Computed values

RPBE on r²SCAN geometries run on Pb_Pd substitutional defect in amorphous Pd78Cu6Si16, mean over sites (remark: not checked against measurements; a learned potential made the glass; only 2 sites gave a value; sites were chosen for an easy hop of the host's atom) finished: solute–vacancy binding energy for an adjacent Pd vacancy (positive = attraction) = 0.27 eV, migration energy for exchange with a neighbouring Pd vacancy = 0.38 eV